DFT results

At the r2SCAN shifted to the HSE06 gap level, K2GaNpO6 (Fm-3m) shows a refractive index at long wavelengths of 2.18, an electronic permittivity of 4.77, a refractive index at 589 nm of 2.31, an onset of direct absorption at 1 per μm of 3.52 eV, a theoretical onset above band gap of 0.83 eV and an onset of direct absorption at 10 per μm of 3.55 eV.